First-principles data

We ran r2SCAN meta-GGA on the neutral H interstitial in Ba6S5Te (C2/m) (36-atom cell, from the pure elements) and found that its defect formation enthalpy ΔHf is 1.6 eV.
When a neutral Ni monovacancy (next to 4 Ni and 6 Si) in Ge2Ni7PdSi6 (Pm) (32-atom cell, from the pure elements) is calculated with vdW-DF2 (remark: doubtful: it includes the strain energy of another functional's geometry), the defect formation enthalpy ΔHf is 1.4 eV.
When a neutral Se monovacancy (site 4 of 4) in NbReSe8W2 (Imm2) (24-atom cell, from the pure elements) is calculated with r2SCAN+rVV10, the defect formation enthalpy ΔHf is 3.1 eV.
We ran r2SCAN meta-GGA on the neutral H interstitial in C4CrTa4V (R-3m) (40-atom cell, from the pure elements) and found that its defect formation enthalpy ΔHf is 0.0 eV.